Simulation summary

| Formula | System | Functional | Remark | Initial-state In 1s binding energy relative to the average for indium in the defect-free film [eV] | In 1s binding energy shift in the initial-state approximation, relative to the same atom without the defect [eV] |
|---|---|---|---|---|---|
| low-density amorphous InGaZnO4 (5.53 g/cm³) | In atom (with a share of the trapped electrons; neighbours O at 2.11, 2.14, 2.21, 2.24 and 2.34 Å; nearest metal In at 3.03 Å; 4.46 Å from the defect) at interstitial H (charge -1; as a hydroxyl; nearest metals Ga at 2.4 Å, In at 2.8 Å, In at 2.8 Å, Ga at 2.9 Å and Zn at 2.9 Å) | DFT-r2SCAN | not checked against measurements; a learned potential made the glass; it may ionize in a larger cell; metals trap two of the electrons, and in HSE06 such forms are almost never as stable as charge +1; includes a lasting rearrangement of the glass; without the cell's charged background, about 0.2 eV higher per unit of positive charge; with the core hole its sign may differ | 0.32 | 0.13 |